Calculations on rhombohedral TlBiS2 (R3m, No. 160) with r2SCAN, averaged at 300 K yield a mean hole mass of 0.30 mₑ.
With r2SCAN, averaged at 300 K, we obtain for orthorhombic AgCuS (Cmcm, No. 63) a mean hole mass of 0.52 mₑ.
With r2SCAN+rVV10, averaged at 300 K, we obtain for B2 TlCl a mean hole mass of 0.46 mₑ. When it is measured, the hole mass is 0.58 m_e (CsCl structure, along parallel, polaron mass, X point).
Calculations on monoclinic Rb2ZrO3 (C2/m, No. 12) with r2SCAN, averaged at 300 K yield a mean hole mass of 2.02 mₑ.
Calculations on BeSiN2 (Pmc21) with r2SCAN, averaged at 300 K yield a mean hole mass of 1.72 mₑ.
With r2SCAN+rVV10, averaged at 300 K, we obtain for trigonal Sr2CaH6 (P-3m1, No. 164) a mean hole mass of 0.36 mₑ.
Calculations on rhombohedral PbY4Ge3O14 (R-3m, No. 166) with r2SCAN, averaged at 300 K yield a mean hole mass of 1.93 mₑ.
With r2SCAN, averaged at 300 K, we obtain for monoclinic KCrSnS4 (P2/m, No. 10) a mean hole mass of 1.27 mₑ.
Calculations on trigonal Ca3Sb5AsO18 (P321, No. 150) with r2SCAN, averaged at 300 K yield a mean hole mass of 13.07 mₑ.
Calculations on trigonal Bi2Sn2Te5 (P-3m1, No. 164) with r2SCAN+rVV10, averaged at 300 K yield a mean hole mass of 0.31 mₑ.
With r2SCAN+rVV10, averaged at 300 K, we obtain for tetragonal La2O2Te (I4/mmm, No. 139) a mean hole mass of 0.57 mₑ.
With r2SCAN, averaged at 300 K, we obtain for Tl2BaO4 (Pnma) a mean hole mass of 3.78 mₑ.
With a calculation of effective masses (r2SCAN on HSE06's structure, without spin-orbit coupling), we obtain for rhombohedral TlSr2SbO6 (R3, No. 146) a mean hole mass of 10.84 mₑ, a density-of-states mass of the electrons of 0.42 mₑ, an electron mass in the lightest direction of 0.39 mₑ, an electron mass in the heaviest direction of 0.54 mₑ, an electrons' distance to the next band at their edge of 3.47 eV and a density-of-states mass of the holes of 27.92 mₑ.
With r2SCAN+rVV10, averaged at 300 K, we obtain for NaMnP (P4/nmm) a mean hole mass of 0.77 mₑ.
Calculations on Tl3NbO4 (Imm2) with a calculation of effective masses (r2SCAN on HSE06's structure, without spin-orbit coupling) yield a mean hole mass of 1.27 mₑ, a density-of-states mass of the electrons of 2.04 mₑ, an electron mass in the lightest direction of 0.55 mₑ, an electron mass in the heaviest direction of 2.39 mₑ, an electrons' distance to the next band at their edge of 1.23 eV and a density-of-states mass of the holes of 2.19 mₑ.
Calculations on monoclinic LaHgI3Br2 (Pm, No. 6) with r2SCAN+rVV10, averaged at 300 K yield a mean hole mass of 1.64 mₑ.
With r2SCAN, averaged at 300 K, we obtain for tetragonal Sr2FeRuO4 (I4/mmm, No. 139) a mean hole mass of 0.554 mₑ.
Calculations on trigonal BiSI (P3m1, No. 156) with r2SCAN+rVV10, averaged at 300 K yield a mean hole mass of 1.01 mₑ.
Calculations on Tl4GeO4 (I41/a) with r2SCAN, averaged at 300 K yield a mean hole mass of 1.30 mₑ.
With a calculation of effective masses (r2SCAN on HSE06+D3's structure, without spin-orbit coupling), we obtain for orthorhombic CsSrAs (Pnma, No. 62) a mean hole mass of 3.03 mₑ, a density-of-states mass of the electrons of 0.50 mₑ, an electron mass in the lightest direction of 0.42 mₑ, an electron mass in the heaviest direction of 0.60 mₑ, an electrons' distance to the next band at their edge of 0.31 eV and a density-of-states mass of the holes of 7.54 mₑ.
With a calculation of effective masses (r2SCAN on HSE06's structure, without spin-orbit coupling), we obtain for monoclinic CuGa2Si2As5 (C2, No. 5) a mean hole mass of 0.30 mₑ, a density-of-states mass of the electrons of 0.52 mₑ, an electron mass in the lightest direction of 0.14 mₑ, an electron mass in the heaviest direction of 0.23 mₑ, an electrons' distance to the next band at their edge of 1.60 eV and a density-of-states mass of the holes of 0.46 mₑ.
Calculations on paraelectric SbSI (Pnma, No. 62) with r2SCAN, averaged at 300 K yield a mean hole mass of 0.96 mₑ.
Calculations on tetragonal Sr2PbSe3 (P4/mmm, No. 123) with r2SCAN+rVV10, averaged at 300 K yield a mean hole mass of 0.21 mₑ.
With r2SCAN, averaged at 300 K, we obtain for cubic Zn4B6O13 (I-43m, No. 217) a mean hole mass of 4.61 mₑ.